DFT results

Formula; Case; Method; Remark; Result
bare (110)-oriented molybdenum surface; Cl atom (bonded to 3 Mo of the surface) of reacted SiMe3Cl (split into C3H9Si (on Mo) and Cl (on Mo)), 0.89 nm⁻² coverage; r²SCAN ΔSCF on r²SCAN+rVV10 geometries; "not checked against measurements; other products may be lower"; "core-level Cl 2p3/2 binding-energy shift (relative to Cl bonded to Si in gaseous SiMe3Cl, after adding the adsorbate-free surface's work function) -1.26 eV; initial-state part of the Cl 2p3/2 shift (relative to Cl bonded to Si in gaseous SiMe3Cl, after adding the adsorbate-free surface's work function) 1.97 eV; final-state (screening) part of the Cl 2p3/2 shift (relative to Cl bonded to Si in gaseous SiMe3Cl, after adding the adsorbate-free surface's work function) -3.23 eV"
dried a-SiO₂ with strained, exposed Si atoms and 1.4 free OH groups per nm²; "Cl atom (in Cl5Ta; bonded to Ta; Cl-Ta 2.26 Å) of reacted TaCl5 (inserted into a surface Si-O bond), 0.69 nm⁻² coverage"; HSE06 ΔSCF on r²SCAN+rVV10 geometries; "not checked against measurements; one small patch, and a learned potential made the glass; the surface is metastable, as it has a lower form; other products may be lower"; Cl 2p3/2 core-level shift vs. the mean of the non-equivalent Ta-bonded Cl sites in gaseous TaCl₅ -0.67 eV
amorphous HfO₂ with a surface OH density of 6.7 nm⁻²; "Cl atom (in Cl2HHfO; bonded to Hf; one of 2 alike) of the adsorbed product of the step O-HfCl3* + H2O → O-HfCl2(OH)* + HCl (earlier: HfCl4 binds at O-H and loses Cl as HCl), 0.84 nm⁻² coverage"; r²SCAN ΔSCF on r²SCAN+rVV10 geometries; "not checked against measurements; one small patch, and a learned potential made the glass; the product may have lower forms"; "chemical shift ΔE_b of the chlorine 2p3/2 binding energy relative to chlorine bonded to hafnium in HfCl₄ vapour -2.82 eV; Cl 2p3/2 binding-energy shift excluding final-state relaxation, relative to Cl bound to Hf in gaseous HfCl₄ -2.04 eV; electronic relaxation part of the chlorine 2p3/2 XPS shift, referenced to Cl attached to Hf in HfCl₄ vapour -0.78 eV"
bare (0001)-oriented ruthenium surface; "Cl atom (bonded to 3 Ru of the surface; one of 2 alike) of reacted InCl3 (split into ClIn (on Ru) and 2 × Cl (on Ru)), 0.99 nm⁻² coverage"; PBEsol ΔSCF on r²SCAN+rVV10 geometries; "not checked against measurements; other products may be lower"; Cl 2p3/2 binding energy shift relative to Cl bonded to In in gas-phase InCl₃ (work function of the adsorbate-free surface added) -1.82 eV